Calculated properties

According to HSE06, ZnInGaP₄H₄ (space group P-42₁m) has a hole Fermi surface complexity factor (HSE06) of 5.5, a smallest principal hole effective mass (HSE06) of 0.49 m_0, a HSE06 minimum direct VB1–VB2 splitting near the VBM of 0.04 eV, an assured N_v*K* for holes (HSE06) of 5.5 and an assured HSE06 hole DOS effective mass of 2.26 m_0.